{"formula": "W(CO)6 on hydroxylated α-cristobalite SiO2(101) with 4.9 Q3 silanols per nm²", "case": "coverage 0.61 × 10¹⁴ cm⁻², molecular state", "xc": "rev-vdW-DF2//r2SCAN+rVV10", "remark": "the same calculation in r2SCAN+rVV10 missed its lab check", "adsorption energy (negative if bound) [eV]": -0.44}